In2GaAlS6 in R3, at 2 GPa by GW (G₀W₀@PBE) → theoretical Eg^dir 1.763 eV
MgLa₂TiO₆ in P2₁/c, #14, +2.25% shear strain between [010] and [100] by LAK → theoretical band-gap energy 3.95 eV